[r2SCAN] Li4SiCPN3 (space group Amm2) (remark: doubtful: it includes the strain energy of another functional's geometry): ΔH_mix relative to Li₄C₂PN₃ (Amm2) and Li₄Si₂PN₃ (Amm2) = 27.15 meV/atom